Simulation summary

PET-OMat-S (machine-learned potential) run on CoNi2Si2Ti [Pmc21], (010) slab, thickness t = 13.7 Å finished: surface energy = 2.08 J/m^2